Simulation summary

Task: estimate the detailed balance with unit sticking on optB88-vdW//rev-vdW-DF2 result for BH2I on Mo(321) (remark: the same calculation in rev-vdW-DF2 missed its lab check on binding energies).
Answer: log10 of the desorption rate constant in s⁻¹ (200 °C) -16.6, log10 of the desorption rate constant in s⁻¹ (300 °C) -10.8 and log10 of the desorption rate constant in s⁻¹ (400 °C) -6.8

Task: estimate the detailed balance with unit sticking on r2SCAN+rVV10//rev-vdW-DF2 result for BH2Cl on Cu(111) (remark: the same calculation in rev-vdW-DF2 missed its lab check on binding energies).
Answer: log10 of the desorption rate constant in s⁻¹ (200 °C) 2.3, log10 of the desorption rate constant in s⁻¹ (300 °C) 4.7 and log10 of the desorption rate constant in s⁻¹ (400 °C) 6.4

Task: estimate the detailed balance with unit sticking on RPBE//rev-vdW-DF2 result for NO adspecies on the Si termination of tetragonal MoSi2(112) (remark: the same calculation in rev-vdW-DF2 missed its lab check on binding energies; the surface itself rearranges).
Answer: log10 of the desorption rate constant in s⁻¹ (200 °C) -0.7, log10 of the desorption rate constant in s⁻¹ (300 °C) 2.4 and log10 of the desorption rate constant in s⁻¹ (400 °C) 4.6

Task: estimate the detailed balance with unit sticking on rev-vdW-DF2 result for IrF3 adsorbed on Ir(211) (remark: this method missed its lab check on binding energies; some starts fell apart, so it may be short-lived).
Answer: log10 of the desorption rate constant in s⁻¹ (200 °C) -29.6, log10 of the desorption rate constant in s⁻¹ (300 °C) -21.3 and log10 of the desorption rate constant in s⁻¹ (400 °C) -15.5

Q: What does detailed balance with unit sticking on r2SCAN+rVV10//rev-vdW-DF2 give for atomic bromine adsorbed on tungsten (110) (remark: the same calculation in rev-vdW-DF2 missed its lab check on binding energies)?
A: The log10 of the desorption rate constant in s⁻¹ (200 °C) is -29.1, the log10 of the desorption rate constant in s⁻¹ (300 °C) is -21.5 and the log10 of the desorption rate constant in s⁻¹ (400 °C) is -16.2.

Task: estimate the detailed balance with unit sticking on rev-vdW-DF2 result for adsorbed MoOI3 on Si-terminated Mo3Si(110) (remark: this method missed its lab check on binding energies).
Answer: log10 of the desorption rate constant in s⁻¹ (200 °C) -24.6, log10 of the desorption rate constant in s⁻¹ (300 °C) -16.9 and log10 of the desorption rate constant in s⁻¹ (400 °C) -11.6

Q: What does detailed balance with unit sticking on rev-vdW-DF2 give for AlH2I on Al/Rh-terminated RhAl(110) (remark: this method missed its lab check on binding energies; a bond is so stretched that an adsorbate may be little more than its pieces; some starts fell apart, so it may be short-lived)?
A: The log10 of the desorption rate constant in s⁻¹ (200 °C) is -17.3, the log10 of the desorption rate constant in s⁻¹ (300 °C) is -11.5 and the log10 of the desorption rate constant in s⁻¹ (400 °C) is -7.5.

Task: estimate the detailed balance with unit sticking on r2SCAN+rVV10//rev-vdW-DF2 result for Ru(hfac)2(CO)2 adsorbed on Ru(0001) (hfac: hexafluoroacetylacetonate) (remark: the same calculation in rev-vdW-DF2 missed its lab check on binding energies).
Answer: log10 of the desorption rate constant in s⁻¹ (200 °C) -27.0, log10 of the desorption rate constant in s⁻¹ (300 °C) -18.6 and log10 of the desorption rate constant in s⁻¹ (400 °C) -12.7

Q: What does detailed balance with unit sticking on r2SCAN+rVV10//rev-vdW-DF2 give for atomic iodine adsorbed on Al-terminated RuAl(100) (remark: the same calculation in rev-vdW-DF2 missed its lab check on binding energies)?
A: The log10 of the desorption rate constant in s⁻¹ (200 °C) is -18.7, the log10 of the desorption rate constant in s⁻¹ (300 °C) is -13.0 and the log10 of the desorption rate constant in s⁻¹ (400 °C) is -9.1.

Q: What does detailed balance with unit sticking on rev-vdW-DF2 give for HiPr-amd adsorbed on Si-terminated CoSi2(111) (HiPr-amd: N,N'-diisopropylacetamidine) (remark: this method missed its lab check on binding energies)?
A: The log10 of the desorption rate constant in s⁻¹ (200 °C) is 3.4, the log10 of the desorption rate constant in s⁻¹ (300 °C) is 6.1 and the log10 of the desorption rate constant in s⁻¹ (400 °C) is 8.0.

Q: What does detailed balance with unit sticking on RPBE//rev-vdW-DF2 give for ScCl3 on Al/Sc-terminated Al3Sc(111) (remark: the same calculation in rev-vdW-DF2 missed its lab check on binding energies)?
A: The log10 of the desorption rate constant in s⁻¹ (200 °C) is -1.0, the log10 of the desorption rate constant in s⁻¹ (300 °C) is 2.2 and the log10 of the desorption rate constant in s⁻¹ (400 °C) is 4.4.

Task: estimate the detailed balance with unit sticking on RPBE//rev-vdW-DF2 result for AlH3(N(CH3)3) adsorbate on the Al/Ir-terminated (110) surface of IrAl (remark: the same calculation in rev-vdW-DF2 missed its lab check on binding energies).
Answer: log10 of the desorption rate constant in s⁻¹ (200 °C) -11.4, log10 of the desorption rate constant in s⁻¹ (300 °C) -6.5 and log10 of the desorption rate constant in s⁻¹ (400 °C) -3.1